{"compound": "Ta2Co2Al", "space_group": "P4/mbm", "system": "+3% biaxial strain in the (001) plane, other dimensions held", "method": "PBEsol", "remark": "doubtful: the k-mesh, or the interpolation on it, may be too coarse", "density of states within about 0.2 eV of the Fermi energy [states/eV per atom]": 0.689}
{"compound": "Ti5MoCo4", "space_group": "P4/mmm", "system": "+2.25% biaxial strain in the (001) plane, other dimensions held", "method": "OFR2", "density of states within about 0.2 eV of the Fermi energy [states/eV per atom]": 1.034}
{"compound": "Co3Pt2PdNi2", "space_group": "Pmmm", "method": "MS1", "density of states within about 0.2 eV of the Fermi energy [states/eV per atom]": 0.671, "spin polarisation of the electronic states near the Fermi level [%]": -45.21, "maximum site-projected spin moment [μB]": 2.083}
{"compound": "ZrPt3", "space_group": "I4/mmm", "method": "optB88-vdW", "density of states within about 0.2 eV of the Fermi energy [states/eV per atom]": 0.435, "mean Fermi velocity ⟨v_F⟩ [10⁵ m/s]": 4.371, "isotropic shear modulus μ (Hill approximation) [GPa]": 88.38, "Hill-averaged Young's modulus [GPa]": 233.6, "elastic stiffness coefficient c11 [GPa]": 289.2, "elastic stiffness coefficient c12 [GPa]": 178.0}
{"compound": "FeCoPtAu5", "space_group": "Pmm2", "method": "HSEsol", "density of states within about 0.2 eV of the Fermi energy [states/eV per atom]": 0.305, "spin polarisation of the electronic states near the Fermi level [%]": -26.85, "maximum site-projected spin moment [μB]": 3.458}
{"compound": "Nb5W", "space_group": "P4/mmm", "method": "HSE06", "density of states within about 0.2 eV of the Fermi energy [states/eV per atom]": 0.962}
{"compound": "NbV3", "space_group": "P4/nmm", "method": "PBEsol", "density of states within about 0.2 eV of the Fermi energy [states/eV per atom]": 1.529}
{"compound": "BaCaSnBiO6", "space_group": "F-43m", "system": "on the lattice of BaSrSnBiO6", "method": "r2SCAN", "density of states within about 0.2 eV of the Fermi energy [states/eV per atom]": 0.108}
{"compound": "Ba2Sr2Zn", "space_group": "I4/mmm", "system": "+2.25% uniaxial strain along [100], other dimensions held", "method": "LDA", "density of states within about 0.2 eV of the Fermi energy [states/eV per atom]": 1.237}
{"compound": "ZrTiSe3Te", "space_group": "Cm", "system": "-2% biaxial strain in the (100) plane", "method": "r2SCAN+rVV10", "density of states within about 0.2 eV of the Fermi energy [states/eV per atom]": 0.203, "strain-induced change in total energy [meV per atom]": 8.155, "average of the two in-plane principal stresses (tension taken as positive) [GPa]": -2.462}
{"compound": "LaPtGa3", "space_group": "I4mm", "method": "AM05", "density of states within about 0.2 eV of the Fermi energy [states/eV per atom]": 0.462}
{"compound": "Ti2Ru", "space_group": "P-3m1", "method": "rVV10", "density of states within about 0.2 eV of the Fermi energy [states/eV per atom]": 1.038, "spin polarisation of the electronic states near the Fermi level [%]": -1.49, "maximum site-projected spin moment [μB]": 0.748}
{"compound": "Ta2Ru4NiPt", "space_group": "P4/mmm", "system": "on the lattice of Ta2Ru4CoNi", "method": "TM", "density of states within about 0.2 eV of the Fermi energy [states/eV per atom]": 0.761}
{"compound": "B4NAsSb2", "space_group": "P3m1", "method": "OFR2", "density of states within about 0.2 eV of the Fermi energy [states/eV per atom]": 0.162}
{"compound": "Mg6BiSbN", "space_group": "F-43m", "method": "SG4", "density of states within about 0.2 eV of the Fermi energy [states/eV per atom]": 0.411}
{"compound": "Ta3Al", "space_group": "P4/mmm", "method": "r2SCAN", "density of states within about 0.2 eV of the Fermi energy [states/eV per atom]": 0.614, "isotropic shear modulus μ (Hill approximation) [GPa]": 75.14, "Hill-averaged Young's modulus [GPa]": 198.7, "elastic stiffness coefficient c11 [GPa]": 251.0, "elastic stiffness coefficient c12 [GPa]": 181.9, "elastic stiffness coefficient c13 [GPa]": 126.9}
{"compound": "FeZr2Ga2", "space_group": "P4/mbm", "system": "on the lattice of FeTi2Ga2", "method": "PBEsol", "density of states within about 0.2 eV of the Fermi energy [states/eV per atom]": 0.454, "spin polarisation of the electronic states near the Fermi level [%]": -11.40, "maximum site-projected spin moment [μB]": 0.926}
{"compound": "MgRh5P", "space_group": "P4/mmm", "method": "r2SCAN", "density of states within about 0.2 eV of the Fermi energy [states/eV per atom]": 0.702}
{"compound": "RuPd3Ge2Si2", "space_group": "P4mm", "system": "-0.75% biaxial strain in the (001) plane", "method": "PBEsol", "density of states within about 0.2 eV of the Fermi energy [states/eV per atom]": 0.265, "spin polarisation of the electronic states near the Fermi level [%]": 21.00, "maximum site-projected spin moment [μB]": 0.437, "strain-induced change in total energy [meV per atom]": 1.423, "average of the two in-plane principal stresses (tension taken as positive) [GPa]": -1.979}
{"compound": "Cu2ZnSnSe2Te2", "space_group": "C2", "method": "LDA", "density of states within about 0.2 eV of the Fermi energy [states/eV per atom]": 0.105}
{"compound": "Nb2PtCo3", "space_group": "R-3m", "method": "r2SCAN", "remark": "doubtful: the average over energy may be far from the value at the Fermi level itself, and can even change the other way", "density of states within about 0.2 eV of the Fermi energy [states/eV per atom]": 1.374}
{"compound": "1T'-TaTe2", "system": "at 1.5 GPa", "method": "BEEF-vdW", "density of states within about 0.2 eV of the Fermi energy [states/eV per atom]": 0.375}
{"compound": "Ta2TiSiC4", "space_group": "P3m1", "system": "-1% biaxial strain in the (10-10) plane", "method": "PBEsol", "density of states within about 0.2 eV of the Fermi energy [states/eV per atom]": 0.428, "strain-induced change in total energy [meV per atom]": 2.039, "average of the two in-plane principal stresses (tension taken as positive) [GPa]": -2.754}
{"compound": "AsO2", "space_group": "I41/amd", "method": "LDA", "density of states within about 0.2 eV of the Fermi energy [states/eV per atom]": 0.321}